First-principles data

An O atom (bonded to 1 Ga and 2 Zn; to 1 In, 1 Ga and 2 Zn without the defect; 3.22 Å from the defect) at interstitial H (charge -1; as a hydroxyl; nearest metals Ga at 2.3 Å, Zn at 2.5 Å, Zn at 2.6 Å, In at 3.0 Å and Zn at 3.1 Å) in amorphous InGaZnO4 generated with a cooling rate of 3 K/ps was studied in r2SCAN (remark: such values missed their lab check; a learned potential made the glass; it may ionize in a larger cell; metals trap two of the electrons, and in HSE06 such forms are almost never as stable as charge +1), where its quadrupole coupling C_Q of ¹⁷O equals 4.33 MHz and its field-gradient asymmetry η equals 0.86.